Computed values

Hf2CoSn (P21/m), (010) surface, 3.6 Å film by DFT-HSE06 => N(E) within ~0.2 eV of E_F 0.592 states/eV per atom
monoclinic AlNi6Te2 (Cm, no. 8), point defect V_Al⁰, relative to the pure elements, supercell of 36 atoms by DFT-r2SCAN => E_form 4.1 eV
tetragonal PtCoFe2 (I-4m2, no. 119), (100) face, 7.2 Å slab by DFT-PBEsol => mean NN distance 2.460 angstrom, separation of the film's two opposite outermost atomic planes 5.482 angstrom, smallest interatomic separation 2.405 angstrom
orthorhombic MnGdCsSe3 (Cmcm, no. 63), point defect Cl_Se (next to 2 Mn), 1-in-18 replacement by DFT-r2SCAN (remark: not the ground state) => substitution energy 0.4 eV
CuGePSe (R3m) by DFT-r2SCAN => V/N 20 A^3/atom
monoclinic AgAsO2 (C2, no. 5) by DFT-r2SCAN => V/N 17 A^3/atom
monoclinic ordered TiSnS0.5Se3.5 (Cm, no. 8) by r²SCAN+D3(BJ) => N(E) within ~0.4 eV of E_F 0.261 states/eV per atom
Ca2NiC2 (P-3m1), (010) surface, 4.4 Å film by PBEsol+DMFT => calculated VBM–CBM gap 0.0 eV
RhPt2Sn4 (R-3m), (10-11) surface, 3.6 Å film by DFT-PBEsol (remark: doubtful: the k-mesh, or the interpolation on it, may be too coarse) => N(E) within ~0.2 eV of E_F 0.637 states/eV per atom
cubic PbSr7O8 (Fm-3m, no. 225) by rev-vdW-DF2 => ΔH_f -2.8 eV per atom
hexagonal NiPdCo4 (P-6m2, no. 187), (11-20) face, 3.8 Å slab by WC => net magnetization 1.4 μB per atom
hexagonal Bi2PtSr6 (P-62m, no. 189), point defect V_Sr⁰ (11-fold site), relative to the pure elements, supercell of 27 atoms by DFT-HSE06 (remark: doubtful: it includes the strain energy of another functional's geometry) => E_form 1.0 eV
monoclinic Zn4Mg2S5Se (Cm, no. 8), point defect Cu_i⁰, relative to the pure elements, supercell of 36 atoms by DFT-PBEsol => E_form 2.6 eV
tetragonal Zn2RuHf3 (P4/mmm, no. 123) by DFT-HSE06 (remark: doubtful: it includes the strain energy of another functional's geometry) => ΔH_f -0.4 eV per atom
cubic Cu2ScMg (Fm-3m, no. 225), (110) face, 8.9 Å slab by PET-OMat-S (machine-learned potential) => E_surf 1.2 J/m2
Zn5Mn2, thin (001)-oriented layer, t_film ≈ 10 Å, surface ∥ parent {11-23}_hex, Cr replacing the outermost Mn by DFT-PBEsol => net magnetization 1.0 μB per atom